DFT results

TiV2N [P4/nmm], neutral vanadium on the titanium site, 32-site supercell, all Δμ = 0 relative to the elemental phases | MS-B86bl (remark: doubtful: it includes the strain energy of another functional's geometry) | formation energy E_f: 1.13 eV
La2Ir4Sn3Ge [P-4m2], neutral iridium-site vacancy (site 3 of 3), 30-site supercell, all Δμ = 0 relative to the elemental phases | HSE06 hybrid DFT (remark: doubtful: it includes the strain energy of another functional's geometry) | formation energy E_f: 0.98 eV
Rh2PtAl [I-4m2], neutral rhodium-site vacancy (site 2 of 2), 32-site supercell, all Δμ = 0 relative to the elemental phases | LAK (remark: doubtful: it includes the strain energy of another functional's geometry) | formation energy E_f: 0.17 eV
B2NP [P-4m2], neutral phosphorus on the nitrogen site, 64-site supercell, all Δμ = 0 relative to the elemental phases | MACE-MPA-0 (machine-learned potential) (remark: doubtful: it relaxed to a cell whose proportions differ from the given one's by over 8%) | formation energy E_f: 2.17 eV
InGaSTe [P-6m2], neutral tellurium on the sulfur site, 32-site supercell, all Δμ = 0 relative to the elemental phases | r²SCAN+rVV10 | formation energy E_f: 0.39 eV
GaTaO4 [Pnc2], neutral tantalum on the gallium site, 24-site supercell, all Δμ = 0 relative to the elemental phases | GGA-PBEsol | formation energy E_f: -0.42 eV
Nb5Pt4Cu [P4/mmm], neutral platinum-site vacancy (site 1 of 2), 40-site supercell, all Δμ = 0 relative to the elemental phases | GGA-PBEsol | formation energy E_f: 3.67 eV
Ga6N5Sb [Pm], neutral gallium-site vacancy (site 3 of 6), 24-site supercell, all Δμ = 0 relative to the elemental phases | GGA-PBEsol | formation energy E_f: -0.44 eV
Ga6N3P2As [Pm], neutral nitrogen-site vacancy (site 3 of 3), 24-site supercell, all Δμ = 0 relative to the elemental phases | r²SCAN+D4 | formation energy E_f: 2.38 eV
Al4NP2As [Pmm2], neutral nitrogen-site vacancy, 32-site supercell, all Δμ = 0 relative to the elemental phases | r2SCAN meta-GGA | formation energy E_f: 3.65 eV
CuGa5 [I4/mcm], neutral native copper interstitial, supercell of 24 atoms, under copper-rich conditions | LAK (remark: doubtful: it includes the strain energy of another functional's geometry) | formation energy E_f: 0.91 eV
LiLuS2 [R-3m], neutral sulfur-site vacancy, 28-site supercell, all Δμ = 0 relative to the elemental phases | MACE-MPA-0 (machine-learned potential) | formation energy E_f: 4.26 eV
Ti3Co5B2 [P4/mbm], neutral Ti vacancy (8-fold site), 40-atom cell, from the pure elements | HSE06 hybrid DFT (remark: doubtful: it includes the strain energy of another functional's geometry) | formation energy E_f: 3.79 eV
Y2RhAl8 [P4/mmm], neutral aluminum-site vacancy (site 1 of 3), 33-site supercell, all Δμ = 0 relative to the elemental phases | r2SCAN meta-GGA | formation energy E_f: 1.41 eV
Co2NiAl3 [P3m1], neutral Al vacancy (next to 6 Al, 3 Co and 3 Ni), 54-atom cell, from the pure elements | GGA-PBEsol | formation energy E_f: 2.10 eV
In5Al2P4Sb3 [Cm], neutral antimony-site vacancy (next to 4 In), 42-site supercell, all Δμ = 0 relative to the elemental phases | GGA-PBEsol | formation energy E_f: 1.27 eV
ScZn2Ge [P4/mmm], neutral scandium-site vacancy, 32-site supercell, all Δμ = 0 relative to the elemental phases | DFT-LDA (remark: doubtful: it includes the strain energy of another functional's geometry) | formation energy E_f: 3.15 eV
NaAlSe2 [C2/m], neutral Se vacancy (3-fold site), 32-atom cell, from the pure elements | GGA-PBEsol | formation energy E_f: 3.22 eV
ScNbPd14 [P4/mmm], neutral palladium-site vacancy (site 1 of 5), 32-site supercell, all Δμ = 0 relative to the elemental phases | OFR2 (remark: doubtful: it includes the strain energy of another functional's geometry) | formation energy E_f: 1.51 eV
Al3AsSb2 [P63mc], neutral aluminum-site vacancy (next to 3 As and 1 Sb), 48-site supercell, all Δμ = 0 relative to the elemental phases | MACE-MPA-0 (machine-learned potential) | formation energy E_f: 2.29 eV
Pb4SSe2Te [P2/m], neutral selenium on the sulfur site, 32-site supercell, all Δμ = 0 relative to the elemental phases | r²SCAN+rVV10 | formation energy E_f: 0.00 eV
MgYPd5P2 [P4/mmm], neutral Pd vacancy (14-fold site), 36-atom cell, from the pure elements | r2SCAN meta-GGA | formation energy E_f: 1.82 eV
Mo4S4Se3Te [Cm], neutral native tellurium interstitial, 24-site supercell, all Δμ = 0 relative to the elemental phases | r²SCAN+D3(BJ) | formation energy E_f: 2.93 eV
Ba3YFe2O9 [P-3m1], neutral Ba vacancy (site 2 of 2), 30-atom cell, from the pure elements | r2SCAN meta-GGA (remark: doubtful) | formation energy E_f: 8.59 eV
Ag2In2GeO6 [C2/m], neutral O vacancy (4-fold site), 33-atom cell, from the pure elements | HSE06 hybrid DFT (remark: doubtful: it includes the strain energy of another functional's geometry) | formation energy E_f: 3.41 eV
As10Te3 [R-3m], neutral arsenic on the tellurium site (3-fold site), supercell of 52 atoms, under arsenic-rich conditions | PET-MAD-S 1.6 (machine-learned potential) (remark: doubtful: it includes the strain energy of another functional's geometry) | formation energy E_f: 0.35 eV
CoNi7 [P-6m2], neutral nickel-site vacancy (site 3 of 3), supercell of 24 atoms, under nickel-rich conditions | MACE-MPA-0 (machine-learned potential) | formation energy E_f: 1.56 eV
BaPbOsO6 [P312], neutral native oxygen interstitial, 27-site supercell, all Δμ = 0 relative to the elemental phases | DFT-LDA (remark: doubtful: it includes the strain energy of another functional's geometry) | formation energy E_f: -0.08 eV
Y3AlO6 [R-3], neutral aluminum on the yttrium site, 40-site supercell, all Δμ = 0 relative to the elemental phases | r²SCAN+D3(BJ)-ATM | formation energy E_f: 3.04 eV
AcMoGeO6 [P312], neutral native germanium interstitial, 27-site supercell, all Δμ = 0 relative to the elemental phases | TM (remark: doubtful: it includes the strain energy of another functional's geometry) | formation energy E_f: 2.17 eV
PbHfO3 [R3m], neutral Pb vacancy, 35-atom cell, from the pure elements | AM05 (remark: doubtful: it includes the strain energy of another functional's geometry) | formation energy E_f: 4.74 eV
MgZrPd [P31m], neutral palladium on the magnesium site, 27-site supercell, all Δμ = 0 relative to the elemental phases | GGA-PBEsol | formation energy E_f: -0.84 eV